Simulation summary

Ba<sub>4</sub>P<sub>2</sub>O in No. 139, (101) slab, terminated by BaO over Ba, from the bulk band edges by HSE06 → ionization potential (IP) 2.36 eV
ordered ZnSe<sub>0.2</sub>S<sub>0.8</sub> in No. 119, (001) slab, terminated by a half layer of Zn over S, Zn, S, Zn, S, Zn and Se, from the bulk band edges by HSE06 → ionization potential (IP) 6.07 eV
FeSi<sub>2</sub> in No. 64, (110) slab, terminated by Si over Si and Si, from the bulk band edges by r²SCAN → ionization potential (IP) 5.02 eV; vs measured: FeSi2 (β, Cmce): ionisation energy 4.71 eV (n-type film, epitaxial on Si(111), photoelectron threshold)
VTe in No. 129, (001) slab, terminated by Te over 2 V, from the bulk band edges by r2SCAN+rVV10 → ionization potential (IP) 4.63 eV